the aqueous hydrolysis of the silicon model compound Si(OH)3-SiH2OH at the Si-Si bond (3 further explicit waters, in pure water, associative path) was studied in PBE0-D3(BJ)/SMD//B3LYP-D4 (remark: this method missed its lab check), where its free energy of activation ΔG_act (25 °C, max. rise from reactants or any prior minimum) equals 106.8 kJ/mol and its common logarithm of the transition-state theory (TST) rate per bond per second in pure water at 25 °C equals -5.9.